| formula | case | method | shortest distance from the molecule's Ru to the surface's H [Å] | net Bader charge of the adsorbed molecule [e] |
|---|---|---|---|---|
| TiN(111) with θ(O) = 1 at the next N sites and θ(H) = 1/3 on top of the O | (benzene)(1,3-cyclohexadiene)ruthenium adsorbed, lateral cell area: 0.93 nm² | r2SCAN+rVV10 | 2.71 | 0.04 |